PBEsol predicts that ordered Ge₀.₂₅Si₀.₇₅O₂ in C2 (P = 9 GPa) has a length of lattice vector a of 6.530 Å, a cell length b of 6.493 Å, a c lattice constant of 6.254 Å, a ρ of 3.568 g/cm3, a nearest-neighbor distance averaged over all atoms of 1.629 Å and an average of the 4 shortest interatomic distances from the Ge site of 1.738 Å.
PBE predicts that Ti₂NbVSi₄ in Pmmm has a length of lattice vector a of 3.513 Å, a cell length b of 4.398 Å, a c lattice constant of 7.533 Å, a ρ of 5.021 g/cm3 and a nearest-neighbor distance averaged over all atoms of 2.556 Å.